First-principles data

trigonal In₂Ga₆Te₃Se₅ in P3m1 was studied in PET-OMat-S+D3(BJ) (machine-learned potential), where its ΔH_f equals -0.4 eV per atom.